low-density amorphous InGaZnO4 (5.24 g/cm³), O atom (bonded to 2 Ga and 1 Zn; 2.84 Å from the defect) at interstitial H (charge -1; as H on metal; nearest metals Zn at 1.6 Å, In at 2.0 Å, Ga at 2.9 Å, Ga at 3.1 Å and In at 3.3 Å); HSE06 on r²SCAN geometries (remark: such values missed their lab check; a learned potential made the glass; usually not the lowest form at this charge); quadrupole coupling C_Q of ¹⁷O: 4.76 MHz
amorphous InGaZnO_x (In/Ga/Zn molar ratio 5/1/3), O atom (bonded to 2 In and 1 Zn; 1.66 Å from the defect) at interstitial H (charge -1; as a hydroxyl; nearest metals Zn at 2.7 Å, In at 2.8 Å, In at 2.8 Å, In at 2.8 Å and Zn at 2.9 Å); HSE06 on r²SCAN geometries (remark: such values missed their lab check; a learned potential made the glass; it may ionize in a larger cell; metals trap two of the electrons, and in HSE06 such forms are almost never as stable as charge +1; includes a lasting rearrangement of the glass); quadrupole coupling C_Q of ¹⁷O: -4.15 MHz
amorphous InGaZnO_x (In/Ga/Zn molar ratio 3/2/1), O atom (bonded to 1 In and 2 Ga; to 2 Ga without the defect; 3.72 Å from the defect) at an O vacancy (charge +2; the missing O was bonded to 2 In, 1 Ga and 1 Zn; nearest metals Zn at 2.5 Å, In at 2.8 Å, Ga at 2.8 Å, In at 3.3 Å and In at 3.5 Å); LAK on r²SCAN geometries (remark: such values missed their lab check; a learned potential made the glass; includes a lasting rearrangement of the glass); quadrupole coupling C_Q of ¹⁷O: 6.32 MHz
amorphous In-Ga-Zn oxide (In:Ga:Zn = 1:3:2), O atom (bonded to 1 In, 1 Ga and 1 Zn at 1.83 to 2.07 Å), defect-free, quenched sample 5; r2SCAN meta-GGA (remark: such values missed their lab check; a learned potential made the glass); quadrupole coupling C_Q of ¹⁷O: 5.22 MHz; field-gradient asymmetry η: 0.21
indium zinc oxide (amorphous, 1 In per 3 Zn), O atom (bonded to 4 Zn; 3.83 Å from the defect) at interstitial H (charge -1; as a hydroxyl; nearest metals Zn at 2.2 Å, Zn at 2.3 Å, Zn at 2.4 Å, Zn at 2.6 Å and In at 2.8 Å); LAK on r²SCAN geometries (remark: such values missed their lab check; a learned potential made the glass; it may ionize in a larger cell; metals trap two of the electrons, and in HSE06 such forms are almost never as stable as charge +1); quadrupole coupling C_Q of ¹⁷O: 1.64 MHz
amorphous InGaZnO_x (In/Ga/Zn molar ratio 2/1/1), O atom (bonded to 3 In and 1 Zn; 2.81 Å from the defect) at an O vacancy holding two H (charge +2; as one H on metal and a hydroxyl; the missing O was bonded to 2 In and 2 Zn; nearest metals Zn at 1.9 Å, In at 2.2 Å, In at 2.2 Å, Zn at 2.6 Å and Zn at 3.5 Å); LAK on r²SCAN geometries (remark: such values missed their lab check; a learned potential made the glass); quadrupole coupling C_Q of ¹⁷O: -1.16 MHz
amorphous In-Zn oxide (In:Zn = 1:1), O atom (bonded to 2 In and 2 Zn; 3.83 Å from the defect) at interstitial H (charge +1; as a hydroxyl; nearest metals In at 2.6 Å, Zn at 2.6 Å, In at 2.7 Å, In at 2.9 Å and In at 3.0 Å); HSE06 on r²SCAN geometries (remark: such values missed their lab check; a learned potential made the glass; includes a lasting rearrangement of the glass); quadrupole coupling C_Q of ¹⁷O: -2.68 MHz
amorphous InGaZnO_x (In/Ga/Zn molar ratio 1/1/4), O atom (bonded to 1 In and 3 Zn; 3.68 Å from the defect) at an O vacancy holding one H (charge -1; as H on metal; the missing O was bonded to 2 Ga and 1 Zn; nearest metals Ga at 1.8 Å, Zn at 1.9 Å, Ga at 2.7 Å, Ga at 3.1 Å and Ga at 3.4 Å); LAK on r²SCAN geometries (remark: such values missed their lab check; a learned potential made the glass; it may ionize in a larger cell; metals trap two of the electrons, and in HSE06 such forms are almost never as stable as charge +1); quadrupole coupling C_Q of ¹⁷O: 3.12 MHz
amorphous InGaZnO_x (In/Ga/Zn molar ratio 4/2/3), O atom (bonded to 1 In, 1 Ga and 2 Zn at 1.91 to 2.21 Å), sample 2, generated by quenching, no defect introduced; r²SCAN with semicore states (remark: such values missed their lab check; a learned potential made the glass); quadrupole coupling C_Q of ¹⁷O: 2.64 MHz
indium gallium oxide (amorphous, 1 In per 1 Ga), O atom (bonded to 3 In and 1 Ga; to 4 In and 1 Ga without the defect; 2.62 Å from the defect) at an O vacancy holding one H (charge +1; as H on metal; the missing O was bonded to 4 In; nearest metals In at 2.2 Å, In at 2.3 Å, In at 2.4 Å, In at 2.5 Å and In at 3.7 Å); r2SCAN meta-GGA (remark: such values missed their lab check; a learned potential made the glass); quadrupole coupling C_Q of ¹⁷O: 4.26 MHz; field-gradient asymmetry η: 0.52
amorphous InGaZnO_x (In/Ga/Zn molar ratio 1/3/6), O atom (bonded to 4 Zn at 1.90 to 2.03 Å), sample 4, generated by quenching, no defect introduced; r²SCAN with semicore states (remark: such values missed their lab check; a learned potential made the glass); quadrupole coupling C_Q of ¹⁷O: -2.45 MHz
indium zinc oxide (amorphous, 1 In per 5 Zn), O atom (bonded to 1 In and 3 Zn; 3.07 Å from the defect) at interstitial H (charge +1; as a hydroxyl; nearest metals Zn at 2.4 Å, Zn at 2.4 Å, Zn at 2.6 Å, Zn at 2.7 Å and Zn at 2.7 Å); HSE06 on r²SCAN geometries (remark: such values missed their lab check; a learned potential made the glass); quadrupole coupling C_Q of ¹⁷O: -1.33 MHz